Calculated properties

Formula  Space group  System  Functional  Remark  Result
cubic HfN(100)/cubic Li$_{2}$Se(110)  -  -  r2SCAN+rVV10  -  shortest nearest-neighbour distance across the interface 2.09 Å; interfacial dipole -0.570 eV
hexagonal GdInO$_{3}$(11$\bar{2}$0) grown on hexagonal LaSeF(10$\bar{1}$2)  -  -  r2SCAN+rVV10 with HSE06 band edges  4f levels left out  hole barrier from GdInO$_{3}$ into LaSeF -1.61 eV; electron barrier from LaSeF into GdInO$_{3}$ -0.513 eV
Pmc21 AlInN2(010) [wurtzite (10-10)] on Cm ScAl3N4(010) [wurtzite (11-20)]  -  -  r2SCAN+rVV10  -  ideal work of separation (W$_{sep}$) 1.84 J m-2; shortest nearest-neighbour distance across the interface 1.56 Å; interfacial dipole 0.399 eV
cubic Co(111)/rhombohedral BaTiF$_{6}$(11$\bar{2}$0)  -  -  r2SCAN+rVV10  this method failed a lab check: work of separation  ideal work of separation (W$_{sep}$) 0.375 J m-2
tetragonal In(110)/cubic PdGa(100)  -  -  r2SCAN+rVV10  -  ideal work of separation (W$_{sep}$) 1.77 J m-2; shortest nearest-neighbour distance across the interface 2.69 Å; CPD -0.367 eV
Sb on AlAs(110)  -  -  DFT-r2SCAN  -  interfacial energy γ 0.657 J m-2
tetragonal KBiF4  P4/mmm  (1 0 1) face  DFT-r2SCAN  -  surface formation energy 0.27 J m-2
cubic La$_{2}$Hf$_{2}$O$_{7}$(110) grown on tetragonal BaSe$_{3}$(100)  -  -  r2SCAN+rVV10 with HSE06 band edges  -  hole barrier from La$_{2}$Hf$_{2}$O$_{7}$ into BaSe$_{3}$ -1.96 eV; electron barrier from BaSe$_{3}$ into La$_{2}$Hf$_{2}$O$_{7}$ 2.08 eV
orthorhombic ZnSiN$_{2}$(010)/trigonal SrMg$_{2}$N$_{2}$(10$\bar{1}$1)  -  -  r2SCAN+rVV10  -  ideal work of separation (W$_{sep}$) 1.75 J m-2; shortest nearest-neighbour distance across the interface 1.78 Å; interfacial dipole 3.24 eV
cubic Pt(111)/orthorhombic Cu$_{2}$GeTe$_{3}$(121), fit 2  -  -  r2SCAN+rVV10  -  ideal work of separation (W$_{sep}$) 2.06 J m-2; shortest nearest-neighbour distance across the interface 2.41 Å; CPD 1.51 eV
I4/mmm WSi2(001) on Cmme Pb2OClF(010)  -  -  r2SCAN+rVV10  -  shortest nearest-neighbour distance across the interface 2.25 Å; interfacial dipole -0.0204 eV
Fm-3m CsF(110) on Ia-3 Lu2O3(110)  -  -  r2SCAN+rVV10 with HSE06 band edges  -  hole barrier from CsF into Lu$_{2}$O$_{3}$ -2.38 eV; electron barrier from Lu$_{2}$O$_{3}$ into CsF -0.746 eV
rhombohedral ZnPdF$_{6}$(11$\bar{2}$0)/tetragonal GeO$_{2}$(100)  -  -  r2SCAN+rVV10  -  ideal work of separation (W$_{sep}$) 0.703 J m-2; shortest nearest-neighbour distance across the interface 1.94 Å; interfacial dipole -0.161 eV
I41/amd YPO4(100) on F-43m BeS(111)B  -  -  r2SCAN+rVV10  -  ideal work of separation (W$_{sep}$) 1.06 J m-2; shortest nearest-neighbour distance across the interface 1.56 Å; interfacial dipole -1.38 eV
CaSr$_{6}$H$_{12}$  R$\bar{3}$, #148  -  DFT-r2SCAN  -  total magnetic moment per atom 0.07 Bohr magnetons per atom
W(110) (Im$\bar{3}$m)/cubic AlSb(110)  -  -  r2SCAN+rVV10  this method failed a lab check: work of separation  ideal work of separation (W$_{sep}$) 2.49 J m-2
cubic lead sulfide (100)/cubic potassium hexachloroplatinate (100)  -  -  r2SCAN+rVV10  -  ideal work of separation (W$_{sep}$) 0.201 J m-2; shortest nearest-neighbour distance across the interface 3.29 Å; interfacial dipole 0.210 eV
P63/mmc Re(10-10) on P-3m1 Er2O2Se(01-11), fit 3  -  -  r2SCAN+rVV10 with HSE06 band edges  this method failed a lab check: a barrier's change between two metals on one substrate; 4f levels left out  n-type Schottky barrier height 1.30 eV; p-type Schottky barrier height 1.67 eV
cubic AlAs(110)/trigonal MgO$_{2}$H$_{2}$(0001)  -  -  r2SCAN+rVV10  -  ideal work of separation (W$_{sep}$) 0.209 J m-2; shortest nearest-neighbour distance across the interface 2.72 Å; interfacial dipole 0.181 eV
Pmn21 AgCu2PS4(010) on C2/c BiVO4(110)  -  -  r2SCAN+rVV10 with HSE06 band edges  -  hole barrier from AgCu$_{2}$PS$_{4}$ into BiVO$_{4}$ 1.24 eV; electron barrier from BiVO$_{4}$ into AgCu$_{2}$PS$_{4}$ 0.593 eV
Fm-3m SnTe(100) on P42/mnm SnO2(100)  -  -  r2SCAN+rVV10  -  ideal work of separation (W$_{sep}$) 0.622 J m-2; shortest nearest-neighbour distance across the interface 2.13 Å; interfacial dipole -1.53 eV
InP/Hg$_{0.25}$Cd$_{0.75}$S$_{0.4375}$Se$_{0.5625}$ heterostructure, (110) orientation, at the in-plane lattice constant of Hg$_{0.25}$Cd$_{0.75}$S$_{0.4375}$Se$_{0.5625}$  -  -  HSE06 + spin-orbit coupling  this method failed a lab check: barrier for electrons  electron barrier from InP into Hg$_{0.25}$Cd$_{0.75}$S$_{0.4375}$Se$_{0.5625}$ -0.344 eV
F-43m ScPtSb(110) on Fd-3m Ge(110), fit 2  -  -  r2SCAN+rVV10 with HSE06 band edges  -  hole barrier from ScPtSb into Ge -0.0414 eV; electron barrier from Ge into ScPtSb 0.0647 eV
P63/mmc Ti(0001) on P-3m1 SrZn2As2(0001), fit 2  -  -  r2SCAN+rVV10  this method failed a lab check: work of separation  ideal work of separation (W$_{sep}$) 2.56 J m-2
a-Sc$_{0.7}$Er$_{0.3}$O$_{1.5}$ on a GaN substrate  -  -  DFT-r2SCAN  a learned potential made the glass  gate insulator density ρ$_{ins}$ 5.28 g/cm3; optical dielectric constant of the insulator 3.99
hexagonal Ti$_{2}$AlN(0001)/orthorhombic BaCO$_{3}$(100)  -  -  r2SCAN+rVV10  this method failed a lab check: work of separation  ideal work of separation (W$_{sep}$) 1.55 J m-2
cubic LaSe(100)/orthorhombic CoB(001)  -  -  r2SCAN+rVV10  -  ideal work of separation (W$_{sep}$) 2.37 J m-2; shortest nearest-neighbour distance across the interface 2.34 Å; CPD -3.01 eV
Pnnm Bi2O2S(021) on P21/m Zn3Mo2O9(001)  -  -  r2SCAN+rVV10  -  ideal work of separation (W$_{sep}$) 0.741 J m-2; shortest nearest-neighbour distance across the interface 1.97 Å; interfacial dipole -0.739 eV
cubic HfRu(111)/rhombohedral Bi$_{2}$Te$_{3}$(0001)  -  -  r2SCAN+rVV10  this method failed a lab check: work of separation  ideal work of separation (W$_{sep}$) 2.46 J m-2
Ag(001)–CaMoO$_{4}$(001) interface  -  -  r2SCAN+rVV10  this method failed a lab check: a work of adhesion's change between two substrates  separation work 0.500 J m-2; min(W$_{sep}$, 2γ_metal) 0.504 J m-2; Young–Dupré contact angle 128 °
orthorhombic YSi(010)/cubic FeRh(110)  -  -  r2SCAN+rVV10  -  ideal work of separation (W$_{sep}$) 2.70 J m-2; shortest nearest-neighbour distance across the interface 2.60 Å; CPD -2.40 eV
cubic Al(111)/rhombohedral RbNdS$_{2}$(0001)  -  -  r2SCAN+rVV10  -  shortest nearest-neighbour distance across the interface 3.77 Å; interfacial dipole 1.92 eV